Simulation summary

formula & space group & method & calculated band gap E$_{g}$ [eV] \\
\hline
V$_{3}$Co & Pm-3n, #223 & SCAN+rVV10 & 0.0 \\